Simulation summary

Q: What does LDA give for CsRb₂KH₄ (Cmmm)?
A: The electron effective mass m* is 0.40 m₀.

Q: What does r²SCAN give for Al2B3N4P (Imm2) (remark: doubtful)?
A: The electron effective mass m* is 0.50 m₀.

Task: estimate the r²SCAN result for SrLaAgSe₃ (Cmcm).
Answer: electron effective mass m* 0.94 m₀

Task: estimate the r²SCAN result for MgSn2S2Se (Immm) (remark: doubtful: the gap is so narrow that the bands may be inverted).
Answer: electron effective mass m* 0.25 m₀

Task: estimate the PBEsol+D3 result for Sr₂MgO₂ClBr (I4mm) (remark: doubtful).
Answer: electron effective mass m* 0.63 m₀

Q: What does GGA-PBEsol give for LiAg₃In₂Cl₆ (C2) (remark: doubtful)?
A: The electron effective mass m* is 0.61 m₀.

Task: estimate the HSE result for Pb₂Sn₂TeSSe₂ (Pm) (remark: doubtful: the gap is so narrow that the bands may be inverted).
Answer: electron effective mass m* 0.29 m₀

Task: estimate the BLYP result for Y₃Lu₃WO₁₂ (R3) (remark: doubtful).
Answer: electron effective mass m* 4.86 m₀

Task: estimate the GGA-PBEsol result for Sc₂LuAlO₆ (R3̄).
Answer: electron effective mass m* 1.76 m₀

Q: What does rev-vdW-DF2 give for ordered KSe₀.₇₅S₀.₂₅ (P3m1)?
A: The electron effective mass m* is 0.48 m₀.

Q: What does r²SCAN give for MnReGa₂Si₂ (Imma)?
A: The electron effective mass m* is 0.77 m₀.

Task: estimate the optB88-vdW result for HgCaC₄N₄S₄ (I4̄).
Answer: electron effective mass m* 1.54 m₀

Task: estimate the HSE result for AuAgSe4 (P2/c).
Answer: electron effective mass m* 0.23 m₀

Q: What does GGA-PBEsol give for Ga₄AlAsP₄ (R3m)?
A: The electron effective mass m* is 0.37 m₀.

Q: What does GGA-PBEsol give for Cu₂MgSiS₄ (Pc)?
A: The electron effective mass m* is 0.23 m₀.

Q: What does LDA give for Ba₄HfSnO₈ (Cmmm)?
A: The electron effective mass m* is 0.51 m₀.

Q: What does mBEEF give for CsK₄CuO₂Se (P4/mmm)?
A: The electron effective mass m* is 0.80 m₀.

Q: What does HSE06+D3(BJ) give for In₄TeSeS₂ (Cm)?
A: The electron effective mass m* is 0.15 m₀.

Task: estimate the r2SCAN+D3(BJ) result for KHCl₂ (I4/mcm).
Answer: electron effective mass m* 0.42 m₀

Task: estimate the r²SCAN result for Sr₂MoWO₈ (I4̄) (remark: doubtful).
Answer: electron effective mass m* 3.80 m₀

Q: What does GGA-PBEsol give for Sr2PbO4 (I4/mmm)?
A: The electron effective mass m* is 0.40 m₀.

Q: What does WC give for La2YScO6 (R3) (remark: doubtful)?
A: The electron effective mass m* is 0.71 m₀.

Q: What does r²SCAN give for Na2AlInH8 (Amm2)?
A: The electron effective mass m* is 0.68 m₀.

Task: estimate the TASK result for BiSc₃Te₆ (R3m).
Answer: electron effective mass m* 0.80 m₀

Q: What does r²SCAN give for SrSnTe₂ (Cm)?
A: The electron effective mass m* is 0.38 m₀.

Q: What does WC give for Rb₃InH₆ (Fm3̄m)?
A: The electron effective mass m* is 0.33 m₀.

Q: What does HSE give for CsInS₂ (R3̄m)?
A: The electron effective mass m* is 0.23 m₀.

Task: estimate the MGGAC result for Sn₂HfSiO₈ (C2/m).
Answer: electron effective mass m* 0.34 m₀

Q: What does mBJ give for SrCdO₂ (R3̄m)?
A: The electron effective mass m* is 0.38 m₀.

Q: What does r²SCAN give for Fr₄Na₄Te₃Se (I4mm)?
A: The electron effective mass m* is 0.22 m₀.

Task: estimate the HSE result for NaBiSe₂ (R3m).
Answer: electron effective mass m* 0.19 m₀

Q: What does mTASK give for ordered Ga₀.₂Al₀.₈N (R3m)?
A: The electron effective mass m* is 0.36 m₀.